Pt3Pb2Se2 (space group Cmcm, no. 63) | r2SCAN+rVV10 | bulk modulus: 71 GPa
YAgTe2 (space group P-421m, no. 113) | r²SCAN | bulk modulus: 45 GPa
TaVO4 (space group I41md, no. 109) | r2SCAN+U | bulk modulus: 231 GPa
bixbyite-type Tm2S3 | r²SCAN | bulk modulus: 73 GPa
Mn3GeN (space group I4/mcm, no. 140) | r²SCAN | bulk modulus: 105 GPa
SrAs2S4 (space group P1, no. 1) | r²SCAN | bulk modulus: 22 GPa
Ag3GeTe4 (space group I-42m, no. 121) | r2SCAN+rVV10 | bulk modulus: 49 GPa
Fe13Pt3 (space group Amm2, no. 38) | r²SCAN | bulk modulus: 192 GPa
GaSiO3 (space group P-31m, no. 162) | r²SCAN | bulk modulus: 159 GPa
Sr-gehlenite (Sr2Al2SiO7) (space group Cmm2, no. 35) | r²SCAN | bulk modulus: 103 GPa
BaCa2N2 (space group P-3m1, no. 164) | r2SCAN+rVV10 | bulk modulus: 69 GPa
Ni7(PO4)6 (space group P-1, no. 2) | r2SCAN+U+rVV10 | bulk modulus: 113 GPa